DFT results

According to ωB97M-V without VV10//ωB97X-D3(BJ), gaseous MoSCl2 (name: dichlorosulfidomolybdenum) has a dipole moment μ of 0.73 D.